monoclinic ordered ZnSiSb0.5As1.5 (C2), C_{As} center
functional: a hydrogen-like model (on r2SCAN's band mass)
remark: a hydrogen-like estimate
defect's acceptor level, above the valence-band top: 0.02 eV
defect's deepest level, from the nearer band edge: 0.02 eV

monoclinic PdGeS3 (C2/m), Na_{Pd} center
functional: r2SCAN+rVV10, against HSE06's band edges
defect's acceptor level, above the valence-band top: 0.19 eV
defect's deepest level, from the nearer band edge: 0.19 eV

trigonal ordered Mg0.8Cd0.2Te (P3m1), P_{Te} center
functional: r2SCAN+rVV10, against HSE06's band edges
defect's acceptor level, above the valence-band top: 0.59 eV
defect's deepest level, from the nearer band edge: 0.59 eV

cubic ordered Hg0.25Cd0.75S (P-43m), As_{S} center
functional: r2SCAN+rVV10, against HSE06's band edges
defect's acceptor level, above the valence-band top: 0.83 eV
defect's deepest level, from the nearer band edge: 0.83 eV
peak of the defect's emission: 0.49 eV
defect's classical barrier to capture: 0.17 eV

2H-tungsten diselenide, C_{Se} center
functional: r2SCAN+rVV10, against HSE06's band edges
defect's acceptor level, above the valence-band top: 0.80 eV
defect's deepest level, from the nearer band edge: 0.71 eV

CuGaOS (P21/c), interstitial Br
functional: a hydrogen-like model (on r2SCAN's band mass)
remark: a hydrogen-like estimate
defect's acceptor level, above the valence-band top: 0.13 eV
defect's deepest level, from the nearer band edge: 0.13 eV

monoclinic ordered BeSiAs0.5P1.5 (C2), Cr_{Si} center
functional: r2SCAN, against HSE06's band edges
defect's acceptor level, above the valence-band top: 1.22 eV
defect's deepest level, from the nearer band edge: 0.46 eV

wurtzite-stannite Cu2CdSiS4, O_{i} center
functional: r2SCAN, against HSE06's band edges
defect's acceptor level, above the valence-band top: 1.22 eV
defect's deepest level, from the nearer band edge: 1.12 eV